Crystal & Space group & Case & Method & Result \\
\hline
VCrCo$_6$ & P$\bar{6}$m2 & - & PBEsol & density of states within about 0.2 eV of the Fermi energy 0.959 states/eV per atom; Voigt–Reuss–Hill shear modulus 157.5 GPa; isotropic Young's modulus in the Voigt–Reuss–Hill (VRH) scheme 399.8 GPa; single-crystal elastic constant C11 516.4 GPa; single-crystal elastic constant C12 183.6 GPa; single-crystal elastic constant C13 156.3 GPa \\
MgIn$_2$GeN$_4$ & Pmm2 & - & r2SCAN & density of states within about 0.2 eV of the Fermi energy 0.025 states/eV per atom \\
Mg$_4$Pt$_2$GaSn & P$\bar{6}$m2 & uniaxial strain ∥ [1$\bar{1}$00]: +1%, transverse dimensions constant & SevenNet-0 (machine-learned potential) & elastic strain energy 0.837 meV/atom; uniaxial stress (tension positive) 1.392 GPa \\
LiLuCl4 & I41/a & - & PET-MAD-S 1.6 (machine-learned potential) & single-crystal elastic constant C44 12.05 GPa; polycrystalline Poisson's ratio ν (Hill average) 0.382; aggregate compressional wave velocity V$_P$ 3.716 km/s; polycrystalline shear wave velocity 1.625 km/s; Debye characteristic temperature from elastic data 195.4 K \\
Ti2Au3 & Cmcm & - & HSE06 & heat of formation -0.45 eV per atom \\
AgPd2Zn & P4/mmm & started as P4/mmm & PET-MAD-S 1.6 (machine-learned potential) & minimum optical phonon frequency ω$_{min}$ at the Γ point (imaginary modes negative) 106.4 1/cm \\
CdAsI & P2$_1$/m & biaxially strained by -3% in the (001) plane & rev-vdW-DF2 & density of states within about 0.2 eV of the Fermi energy 0.173 states/eV per atom \\
HgMnTe$_2$ & P3m1 & using the HgZnTe$_2$ cell parameters & HSE06 & net spin moment 1.25 μB/atom \\
SiP (silicon phosphide) & R3m & - & LDA & Voigt–Reuss–Hill shear modulus 31.52 GPa; isotropic Young's modulus in the Voigt–Reuss–Hill (VRH) scheme 76.15 GPa; single-crystal elastic constant C11 177.7 GPa; single-crystal elastic constant C12 44.49 GPa; single-crystal elastic constant C13 16.52 GPa; single-crystal elastic constant C33 28.33 GPa \\
DyMoO$_4$ & I4$_1$/amd & - & r2SCAN & net spin moment 0.90 μB/atom \\
HfZrSnTe6 & R-3 & - & rev-vdW-DF2 & atomic volume 31.3 Å³ per atom \\
Ta$_5$C$_3$P$_2$ & R$\bar{3}$m & -1.5% [0001] uniaxial strain & PBEsol & density of states within about 0.2 eV of the Fermi energy 0.281 states/eV per atom; elastic strain energy 2.858 meV/atom; uniaxial stress (tension positive) -4.837 GPa \\
K$_2$MnGeF$_6$ & R$\bar{3}$ & parallel spin alignment & r²SCAN50 & calculated energy band gap 7.54 eV \\
ordered Mg$_{0.4}$Cd$_{0.6}$S$_{0.6}$Te$_{0.4}$ & R3m & - & TASK & calculated energy band gap 1.57 eV \\
Pd$_3$Pt$_2$Ni$_3$ & R3m & spin-unpolarized & PBEsol & atomic volume 13.3 Å³ per atom \\
In$_3$Ag$_2$Co$_2$Sb$_3$ & P3m1 & using the In$_3$Cu$_2$Co$_2$Sb$_3$ cell parameters & PET-OMat-S (machine-learned potential) & K$_0$ 107 GPa \\